Calculated properties

When orthorhombic CuGeO$_3$ (+1% equibiaxial strain in (001), other strain components zero) is calculated with rVV10 (remark: not the ground state), the lowest optical phonon at the zone centre (negative if imaginary) is 51.11 cm⁻¹.